Simulation summary

Within BEEF-vdW, CoZrHfSi₂ (I4̄m2) is found to have a formation energy of -0.46 eV/atom.
AgRbSiH₆ (P312) was studied in rMS-RPBEl, where its formation energy equals 0.16 eV/atom.
Within DFT-PBEsol, Pd2AgCu2In (P-6m2) (on the lattice of Ni2AgCu2In) is found to have a density of states within about 0.2 eV of the Fermi level of 0.335 states/eV per atom.
Within DFT-r2SCAN, MgCu2GeSe4 (I-4) is found to have a formation energy of -0.58 eV/atom.
Within DFT-r2SCAN, ZnHg₂Cd₃Te₆ (Cm) (+1.5% biaxial strain in the (001) plane) is found to have a longest distance from Zn to its first shell of neighbours of 2.738 Å and a strain normal to the (001) plane of -1.225 %.
MnFe4Co4Ni (P4mm) (on the lattice of MnFe4Pt4Ni) was studied in MS1, where its net magnetic moment equals 2.38 μB/atom.
Within vdW-DF3-opt1, PbLa₂I₂ (R3̄m) (-0.5% biaxial strain in the (001) plane) is found to have an energy relative to the unstrained cell of 0.357 meV/atom and a mean in-plane stress, positive in tension of -0.273 GPa.
Sc2CoSnGe (C2/m) was studied in DFT-HSE06, where its formation energy equals -0.58 eV/atom.
Within PET-OMat-S (machine-learned potential), PdPtBa₄ (C2/m) is found to have a shear modulus (Hill average) of 6.99 GPa, a Young's modulus (Hill average) of 17.51 GPa, a Poisson's ratio (Hill average) of 0.253, a longitudinal speed of sound in a polycrystal of 2.055 km/s, a transverse speed of sound in a polycrystal of 1.183 km/s and an elastic Debye temperature of 108.3 K.
Within DFT-r2SCAN, Zn₄Ru₂Lu₃ (C2/m) (on the lattice of La3Ru2Zn4) is found to have an elastic Debye temperature of 172.3 K.
SnCa₂Ba (Cmcm) (-0.8% biaxial strain in the (001) plane) was studied in DFT-r2SCAN, where its longest distance from Ca to its first shell of neighbours equals 3.270 Å and its strain normal to the (001) plane equals 1.021 %.
Within DFT-r2SCAN, Co4RuNi (P-6m2) is found to have a density of 9.680 g/cm³, a mean distance to the nearest neighbour of 2.451 Å, a lattice constant a of 2.541 Å, a lattice constant c of 12.14 Å and a mean distance from the Ru site to its 12 nearest neighbours of 2.568 Å.
Ag₂V₃ (I4/mmm) (on the lattice of Ti3Ag2) was studied in DFT-PBEsol, where its density of states within about 0.2 eV of the Fermi level equals 0.962 states/eV per atom, its shear modulus (Hill average) equals 33.73 GPa, its Young's modulus (Hill average) equals 87.20 GPa, its elastic constant C11 equals 133.3 GPa, its elastic constant C12 equals 43.61 GPa and its elastic constant C13 equals 54.79 GPa.
SnTiMg₄O₈ (P1̄) was studied in DFT-r2SCAN, where its volume equals 12.1 Å³/atom.
Ti₂ZrBa₃O₉ (Amm2) was studied in DD-RSH-CAM, where its calculated band gap equals 4.48 eV.
As₂O₃ (R3m) (-1% uniaxial strain along [1-100]) was studied in HSE06+D3, where its mean electron effective mass equals 0.41 m_e.
Within r²SCAN+rVV10, MoNbTe₄ (P3̄m1) (+1% biaxial strain in the (0001) plane) is found to have a calculated band gap of 0.00 eV.
Al3Ga3Sb4As2 (P3m1) was studied in DFT (LDA), where its calculated band gap equals 0.00 eV.
C3H6Cl6Si3 (P-1) (at 2 GPa) was studied in HSE06+D3(BJ) (remark: without LO-TO splitting), where its highest zone-center phonon frequency equals 3161 cm-1.
C6H6N4O2 (P-1) was studied in rVV10 (remark: doubtful), where its hole mass (harmonic mean over directions) equals 4.419 m_e.
YRh3Si2 (P6/mmm) was studied in PET-OMat-S (machine-learned potential), where its formation energy equals -1.02 eV/atom.
Al₆Ga₂Mn (P6̄2m) was studied in DFT-PBEsol, where its bulk modulus equals 92 GPa.
InSbSe4 (P2/c) was studied in HISS (remark: doubtful), where its calculated band gap equals 0.99 eV.
MnB₄ (Immm) (-2.4% biaxial strain in the (100) plane) was studied in DFT-r2SCAN, where its net magnetic moment equals 0.13 μB/atom.